DFT results

compound; symmetry; system; theory; remark; result
Cs2Hg3Ti2S8; P-1; -; MACE-MPA-0 (machine-learned potential); -; atomic volume 31.4 Å3/atom
In₃CdRh₂; Fmmm, no. 69; -; MACE-MPA-0 (machine-learned potential); -; atomic volume 21.7 Å3/atom
Zn₃CdO₄; P4̄m2, no. 115; +1% axial strain along [001] at fixed cross-section; r2SCAN; -; lowest q = 0 optical phonon frequency ν_opt (minus sign if imaginary) 65.53 1/cm
GaSrBaGe; Amm2, no. 38; -; PET-OMat-S (machine-learned potential); -; "modulus of rigidity (Hill average) 17.81 GPa; Hill-averaged Young's modulus 43.58 GPa; isotropic Poisson ratio (VRH) 0.224; longitudinal acoustic velocity (polycrystalline average) 3.297 km/s; transverse wave speed c_T in a polycrystalline solid 1.967 km/s; Debye temperature (elastic) 201.8 K"
AlGaIn₃As₅; R3m, no. 160; -; r2SCAN; -; calculated direct gap E_g,dir 0.302 eV
LiRbCsSb; P2₁/m, no. 11; -; PBEsol; -; CBM effective mass 0.17 mₑ
Mn2AlSi2; P-3m1; -; PBEsol; not the ground state; "transverse wave speed c_T in a polycrystalline solid 3.125 km/s; Debye temperature (elastic) 440.9 K"
SnLi₂RbCsSe₄; P2, no. 3; -; PBEsol; -; "transverse wave speed c_T in a polycrystalline solid 1.440 km/s; Debye temperature (elastic) 153.5 K"